compound	space group	case	functional	remark	result
HfO2 in the polar orthorhombic (Pca2₁) phase with anion-site C (1.56%) and compensating vacancies on 1.56% of the O sites	-	σ = 0, Hf32CO62 supercell	HSE06 on r2SCAN+rVV10 geometries	not checked against measurements	calculated band gap (counting any defect levels) 3.82 eV
zincblende gallium arsenide	No. 216	vacancy–Zn defect pair (V_As–Zn_Ga), charge -1, spin 1/2, about Cs symmetry, nucleus: Zn with 3 As at 2.39 to 2.40 Å, part of the defect, 4.12 Å from the atom with the most spin	HSE06	this charge is never the stable one; the isotropic part lacks core polarization	principal ⁶⁷Zn hyperfine value (smallest in size) -0.52 MHz; principal ⁶⁷Zn hyperfine value (middle in size) -0.68 MHz; principal ⁶⁷Zn hyperfine value (largest in size) -0.70 MHz
surface reaction HCOOH* → COOH* + H* over Ru(10-15) at a chd coverage of 1.2 per nm²	-	1.69 nm² cell, chd: 1,3-cyclohexadiene	optB88-vdW//rev-vdW-DF2	the same calculation in rev-vdW-DF2 missed its lab check on clean surfaces' barriers; the saddle is mainly another motion than the bond's breaking	activation barrier from the adsorbed reactant 0.17 eV; reverse activation barrier from the separately adsorbed products 0.76 eV
ordered Hf0.5Zr0.5O2	No. 7	Ga–C defect pair (Ga_Hf–C_O), ordered alloy, lowest-energy configuration for each charge state	DD-r2SCAN	not checked against measurements	lowest principal value of the elastic dipole (positive if it expands the crystal) (charge +3, Fermi level at the valence band top) 0.0 eV; middle principal value of the elastic dipole (positive if it expands the crystal) (charge +3, Fermi level at the valence band top) 6.1 eV; highest principal value of the elastic dipole (positive if it expands the crystal) (charge +3, Fermi level at the valence band top) 23.0 eV
monoclinic Al8Mo3	No. 12	vacancy–N defect pair (V_Al–N_i), Al(4i) vacancy, first neighbor Mo at 2.55 Å, β = 101°	r2SCAN	not checked against measurements	formation energy relative to that of N's most stable site (extreme Al-rich limit, where a native defect costs no energy) 2.02 eV; formation energy relative to that of N's most stable site (extreme Mo-rich limit, where a native defect costs no energy) 0.67 eV; formation energy relative to that of N's most stable site (chemical potentials midway between their two extremes) 1.19 eV
zincblende gallium phosphide	No. 216	As diffusing interstitially, path: the lowest for long-range travel, charge +1	HSE06	a rival form or path lies close; not checked against measurements	lowest principal value of the saddle's elastic dipole less the ground state's orientation average (positive if it expands the crystal) -8.6 eV; middle principal value of the saddle's elastic dipole less the ground state's orientation average (positive if it expands the crystal) -2.1 eV; highest principal value of the saddle's elastic dipole less the ground state's orientation average (positive if it expands the crystal) 8.0 eV
amorphous Ga-Zn oxide (Ga:Zn = 2:1)	-	O atom (bonded to 2 Ga and 1 Zn; 3.11 Å from the defect) at an O vacancy (charge 0; the missing O was bonded to 2 Ga and 1 Zn; nearest metals Ga at 1.7 Å, Zn at 1.7 Å, Ga at 2.4 Å, Ga at 3.2 Å and Ga at 3.5 Å)	r2SCAN	such values missed their lab check; a learned potential made the glass	quadrupole coupling C_Q of ¹⁷O 6.08 MHz; field-gradient asymmetry η 0.41
Si2CN4	Aea2	La on C's site	G0W0 from r2SCAN + r2SCAN relaxation energies	less sure for a partly filled d or f shell; an unsure finite-size correction; the host's gap may be too narrow; a doubtful quasiparticle; not converged with the cell's size; not checked against measurements	transition level above valence band (+3/+2) 1.77 eV
unpassivated (110) face of rutile-structured SnO2	-	ordered monolayer of the phosphonic acid C11H26NO3P (R-PO(OH)2 → RPO3H* + H*, R = 11-aminoundecyl, H* on a surface anion), grafting density 2.33 molecules/nm², 1 per simulation cell	r2SCAN+rVV10 on rev-vdW-DF2 geometries	not checked against measurements; sensitive to the slab's thickness; protons moved, so the layer isn't quite the equation's product	reaction energy per molecule (from the uncoated surface and the gas, negative if favourable) -5.11 eV
4H-SiC	P63mc	F on C's site next to vanadium (V, which isn't a vacancy) on Si's site, 4H polytype, charge +2, spin 1, on the hexagonal site of C and the quasi-cubic site of Si, about C1 symmetry, nucleus: F with 1 Si at 1.86 Å and 1 V at 2.06 Å, part of the defect, 2.06 Å from the atom with the most spin	DD-PBE0 on HSE06 geometries	-	isotropic ¹⁹F hyperfine coupling a 12.3 MHz; axial ¹⁹F hyperfine coupling b (A∥ = a + 2b) -8.70 MHz; net spin on the atom (in its Voronoi cell) 0.052 electrons
cluster of 2 Fe atoms on adsorbate-free tetragonal W2N(001) isostructural with β-Mo2N	-	putative ground state, reactive adsorption included	PBEsol	it reacts with the surface, and a lower structure may well be missing; its magnetic state differs between methods; the surface is metastable, as it has a lower form	shortest Fe-Fe distance within the cluster 2.50 Å; shortest distance to a surface N atom 1.80 Å; net Bader charge on the cluster -0.23 e; net Hirshfeld spin moment on the cluster 2.4 μB; adhesion energy against the free cluster frozen in this shape (positive if bound) 9.16 eV
rutile GeO2	P42/mnm	vacancy of Ge next to interstitial H, charge -3, Cs symmetry, local vibrational mode: the highest of 2, mainly a stretch of O-H	r2SCAN	-	harmonic wavenumber 3371 cm-1; harmonic wavenumber (D in place of the defect's H) 2456 cm-1; harmonic wavenumber (¹⁸O in place of ¹⁶O at an O 0.99 Å from the defect's H) 3360 cm-1
hydroxylated monoclinic ZrO2(001) surface bearing 7.5 bridging OH/nm², after 0.9 OH/nm² were substituted by Cl	-	in-plane supercell area: 1.07 nm2	r2SCAN+rVV10	-	number of broken back bonds in the cell 0
β-ZrF4(100) surface	-	ligand transfer F* + HBr → Br* + HF, which hands Br to a top Zr atom (originally bonded to 6 F), in-plane supercell area: 1.54 nm2	r2SCAN+rVV10	-	Br-Zr distance at the transition state (a bond that the reaction forms) 2.83 Å; H-F distance at the transition state (a bond that the reaction forms) 1.33 Å; H-Br distance at the transition state (a bond that the reaction breaks) 1.57 Å; F-Zr distance at the transition state (a bond that the reaction breaks) 2.05 Å; lower bound on the transition state's imaginary frequency 380 cm-1
hydroxylated m-HfO2(-111) with 2.3 terminal OH, 2.3 bridging OH and 2.3 H2O per nm²	-	surface Hf atom (bonded to 6 O, and to F of the adsorbate; 2.7 Å below the adsorbate-free surface's top heavy atom; one of 2 alike) beside reacted hexafluorobutadiene (split into F (on Hf) and C4F5 (on O)), θ = 0.76 nm⁻²	PBEsol ΔSCF on r2SCAN+rVV10 geometries	its lab check passed, but had no case like this; its calibration, in a metal, may not carry over; other products may be lower; less sure for a transition metal in a compound	core-level Hf 4f7/2 binding energy (from the vacuum level of the adsorbate-free surface, calibrated to one measured line) 20.60 eV
amorphous Al2O3 on β-Ga2O3(-201)	-	O vacancy (charge 0; 2.6 Å into the amorphous Al2O3 from the interface; nearest its centre are Al at 1.5 Å, Al at 1.8 Å and Al at 1.9 Å) in a stack	PBEsol on HSE06 geometries	atoms' shifts narrowly missed their lab check; one small model of the interface; the glass has partly ordered	initial-state O 1s binding-energy shift caused by the defect (one atom 2.7 Å from the defect's centre, the highest in value of 3 sorts there) 0.25 eV; initial-state O 1s binding-energy shift caused by the defect (one atom 2.8 Å from the defect's centre) 0.13 eV; initial-state O 1s binding-energy shift caused by the defect (one atom 2.9 Å from the defect's centre) -0.19 eV; initial-state O 1s binding-energy shift caused by the defect (one atom 3.0 Å from the defect's centre) -0.05 eV; initial-state O 1s binding-energy shift caused by the defect (one atom 3.1 Å from the defect's centre) 0.11 eV; initial-state O 1s binding-energy shift caused by the defect (mean over 2 atoms 3.3 Å from the defect's centre, the lower in value of 2 sorts there) 0.04 eV
β-Si3N4(0001) with surface densities of 6.0 nm⁻² for NH2 and 6.0 nm⁻² for NH	-	band of the antisymmetric Si-N stretch of N bonded to Hf and two Si (one mode per cell) at the reacting site before the step N-H* + N-Hf(NH2)3* → (N)2Hf(NH2)2* + NH3 (earlier: HfCl4 binds at N-H and loses Cl as HCl, then NH3 replaces the grafted group's Cl with NH2, releasing HCl (three times)), slab model with a cell area of 1.5 nm²	PBEsol	not checked against measurements	infrared intensity (per cell, field normal to the surface) 50 km/mol
bare Mo(110)	-	band of the C-H stretch of CH bonded to two C and Mo (the higher in wavenumber of 2 such; 2 modes per cell) at the reacting site after the step aniline → NHPh* + H* (aniline dissociates at a bond to H), 1.1 nm² cell	PBEsol	such values missed their lab check in r2SCAN+rVV10; the product may have lower forms	harmonic wavenumber (intensity-weighted mean) 3077 cm-1
CF2/IrO2(110), clean surface	-	coverage 0.83 per nm², reacted: split into CF (on Ir and O) and F (on Ir), 1 C-F bond opened	r2SCAN+rVV10	this method missed its lab check; the thin slab distorts; other products may be lower	reactive adsorption energy from the gas (negative if exothermic) -4.76 eV
anatase TiO2 (I41/amd) with a 3.12% Ge fraction on the Ti sublattice (9.1×10²⁰ cm⁻³)	-	periodically doped with neutral impurities, r2SCAN cell parameters from before doping, excluding SOC	TASK on r2SCAN geometries	not checked against measurements	number of free carriers per dopant in the host's bands 0.00
SiCl4* → SiCl3* + Cl* on the Si-terminated CoSi2(111) surface with 0.7 iPr-DAD/nm² preadsorbed	-	1.49 nm² cell, iPr-dad: 1,4-diisopropyl-1,4-diazabutadiene	RPBE//rev-vdW-DF2	the reactant is unbound in this method, so this means little	activation barrier from the adsorbed reactant 1.40 eV
a-In-Ga-O (cation ratio In:Ga = 2:1)	-	O atom (bonded to 3 In and 1 Ga at 1.92 to 2.43 Å), pristine, quenched model 4	LAK on r2SCAN geometries	such values missed their lab check; a learned potential made the glass	quadrupole coupling C_Q of ¹⁷O 1.95 MHz
amorphous phase of In-Ga-Zn-O with 3:2:1 cation stoichiometry	-	O atom (bonded to 2 Ga and 1 Zn; 3.46 Å from the defect) at an O vacancy holding one H (charge +1; as H on metal; the missing O was bonded to 1 In, 2 Ga and 1 Zn; nearest metals Ga at 1.9 Å, In at 2.4 Å, Zn at 2.5 Å, Ga at 2.6 Å and Ga at 3.5 Å)	r2SCAN	such values missed their lab check; a learned potential made the glass	quadrupole coupling C_Q of ¹⁷O 4.27 MHz; field-gradient asymmetry η 0.34
the reaction Ir(CH2CHCH2)3* → Ir(CH2CHCH2)2(CH2CHCH)* + H* on Ir(111) precovered with 5.0 O per nm²	-	1.61 nm² cell	harmonic transition-state theory on optB88-vdW//rev-vdW-DF2	the same calculation in rev-vdW-DF2 missed its lab check on clean surfaces' barriers; the barrier may be far too high, as the top wasn't joined to the reactant; the barrier may be too low, as DFT didn't follow the whole path; no saddle, as the path falls straight to the products; may be too fast, as any rise to the separated fragments isn't counted	log10 of the forward rate constant in s⁻¹ (200 °C) 9.2; log10 of the forward rate constant in s⁻¹ (300 °C) 9.8; log10 of the forward rate constant in s⁻¹ (400 °C) 10.2